First-principles data

formula; symmetry; functional; electron effective mass m* [mₑ]
orthorhombic Br9Nb2Rb5S4; Immm, No. 71; r2SCAN+rVV10; 5.00
triclinic NOP; P1, No. 1; r2SCAN meta-GGA; 0.85
rhombohedral Na3PSSe3; R3c, No. 161; r2SCAN meta-GGA; 0.61
monoclinic Hg2O7PV; Cm, No. 8; r2SCAN meta-GGA; 1.50
monoclinic C12H14B2F8N2; P21/c, No. 14; r2SCAN+rVV10; 17.00
orthorhombic I5Rb4Tl; Immm, No. 71; r2SCAN+rVV10; 0.52
triclinic C35H33NO4S; P1, No. 1; r2SCAN+rVV10; 33.00
trigonal Br6CaKTb; P-31c, No. 163; r2SCAN+rVV10; 4.00
CuC3N3H4Br; P-1; r2SCAN+rVV10; 3.30
BaMgCdCl6; P-31c; r2SCAN+rVV10; 0.58
tetragonal Cl2CsLi; P4/nmm, No. 129; r2SCAN+rVV10; 0.44
Tl2GaTiCl6; P-1; r2SCAN+U+rVV10; 2.70
cubic F6MgTl2V; Fm-3m, No. 225; r2SCAN+U; 0.44
triclinic C20H22Br2N2O2; P-1, No. 2; r2SCAN+rVV10; 2.00
monoclinic O6Si2W; C2/c, No. 15; r2SCAN+U; 15.00
monoclinic AmCs4O4; C2/m, No. 12; r2SCAN meta-GGA; 4.30